| crystal | space group | method | N(E$_F$) [per eV per atom] |
|---|---|---|---|
| CaNiPuS$_3$ | Cmcm | DFT-r2SCAN | 0.57 |